Sr2NbZrO6 [P4/mmm]
functional: PW91
volume: 14.0 Å³/atom

SnMoS4 [P-6m2]
functional: LDA
formation energy: -0.56 eV/atom